Calculated properties

PBEsol on HSE06 geometries run on wurtzite aluminum nitride, C incorporated on the N sublattice adjacent to an interstitial H atom (C_N–Hᵢ), charge -1, spin 1/2, about Cs symmetry, nucleus: H with 1 C at 1.76 Å and 1 Al at 1.80 Å, part of the defect and with the most spin (remark: this charge is never the stable one) finished: ¹H isotropic hyperfine coupling constant = 627 MHz, axial component b of the ¹H hyperfine tensor (with A∥ = a + 2b) = 5.55 MHz, local spin population from Voronoi analysis = 0.369 electrons
HSE06 run on hexagonal gallium nitride, Ga vacancy defect adjacent to an interstitial H atom (Vac_Ga–Hᵢ), charge 0, spin 1, about Cs symmetry, nucleus: H with 1 N at 1.03 Å, part of the defect, 2.73 Å from the atom with the most spin finished: ¹H isotropic hyperfine coupling constant = 0.56 MHz, axial component b of the ¹H hyperfine tensor (with A∥ = a + 2b) = -1.62 MHz, local spin population from Voronoi analysis = 0.010 electrons